Simulation summary

the reactant complex of the gas-phase insertion MoOCl3 + SiCl2 → MoO(SiCl3)Cl2, doublet
functional: ωB97X-D3(BJ)
entropy at 298 K and 1 bar relative to the separated reactants: -189.9 J/(mol K)
Mo-Cl distance (additional bond between the two reactants): 2.44 Å
Mo-Cl Mayer bond order (additional bond between the two reactants): 0.62
total Hirshfeld charge on the first reactant's atoms: -0.01 e
net spin population on the first reactant's atoms: 0.96

the reactant complex of the gas-phase ligand exchange Al(CH3CH(CH3)O)(CH3)2 + SiH2Cl2 → Al(CH3)2Cl + SiH2ClOCH(CH3)2, singlet
functional: ωB97X-D3(BJ)
entropy at 298 K and 1 bar relative to the separated reactants: -209.1 J/(mol K)
Al-Si distance (additional bond between the two reactants): 2.74 Å
Al-Si Mayer bond order (additional bond between the two reactants): 0.17
Al-H distance (additional bond between the two reactants): 1.68 Å
Al-H Mayer bond order (additional bond between the two reactants): 0.50
total Hirshfeld charge on the first reactant's atoms: 0.12 e

pre-reactive complex of the abstraction WCl₅ + CH₃ → WCl₄ + CH₃Cl in the gas phase, in the S = 1 spin state
functional: ωB97X-D3(BJ)
entropy at 298 K and 1 bar relative to the separated reactants: -112.6 J/(mol K)
W-C distance (additional bond between the two reactants): 2.78 Å
W-C Mayer bond order (additional bond between the two reactants): 0.40
total Hirshfeld charge on the first reactant's atoms: -0.12 e
net spin population on the first reactant's atoms: 1.26

the reactant complex of the gas-phase ligand exchange MoO2I2 + Al(CH3)2Cl → MoO2ClI + Al(CH3)2I, singlet
functional: ωB97X-D3(BJ)
entropy at 298 K and 1 bar relative to the separated reactants: -188.8 J/(mol K)
O-Al distance (additional bond between the two reactants): 1.91 Å
O-Al Mayer bond order (additional bond between the two reactants): 0.53
total Hirshfeld charge on the first reactant's atoms: 0.12 e

entrance-channel complex of the gas-phase NiCl₂ + HCl → NiHCl₃ oxidative addition, in the S = 1 spin state
functional: ωB97X-D3(BJ)
entropy at 298 K and 1 bar relative to the separated reactants: -102.7 J/(mol K)
total Hirshfeld charge on the first reactant's atoms: -0.22 e
net spin population on the first reactant's atoms: 1.94

product complex of the gas-phase reaction Mo(N(CH3)2)4 + HOSiH2OSiH2OH → Mo(OSiH2OSiH2OH)(N(CH3)2)3 + HN(CH3)2, singlet; second reactant: a molecular model of a pair of neighbouring silanols; surface modeled: silica
functional: ωB97X-D3(BJ)
entropy at 298 K and 1 bar relative to the separated reactants: -233.8 J/(mol K)
total Hirshfeld charge on the first reactant's atoms: 0.32 e

an intermediate of the gas-phase addition MoOCl4 + BCl3 → Mo(BCl2O)Cl5, singlet, with both the old and the new bonds
functional: ωB97X-D3(BJ)
entropy at 298 K and 1 bar relative to the separated reactants: -175.7 J/(mol K)
total Hirshfeld charge on the first reactant's atoms: 0.16 e

reactant complex of the gas-phase ligand exchange Rh(cod)Cp + AlCl3 → Rh(cod)Cl + AlCpCl2, singlet; cod: 1,5-cyclooctadiene
functional: ωB97X-D3(BJ)
entropy at 298 K and 1 bar relative to the separated reactants: -177.0 J/(mol K)
total Hirshfeld charge on the first reactant's atoms: 0.38 e